Simulation summary

Compound; Case; Theory; Wiberg bond order from Ru to ammonia; Wiberg bond order from Ru to hydroxide
[Ru(NH3)5(OH)]+ in aqueous media; octahedral, singlet; ωB97M-V/SMD//B3LYP-D4 with no outer waters; 0.35; 0.36